First-principles data

According to HSE06-D3(BJ)//r²SCAN+rVV10, the etch step (*O)3SiCl + H2O(g) → (*O)2SiCl(OH) + *OH (H2O breaking the Si-O back bond) on α-cristobalite SiO<sub>2</sub>(101) with a surface chlorine density of 4.9 nm⁻² (A<sub>cell</sub> = 1.63 nm²) (remark: not checked against measurements) has an adsorption energy E<sub>ads</sub> before reaction (negative = exothermic) of -0.20 eV and a product energy relative to the separated reactants of -0.01 eV.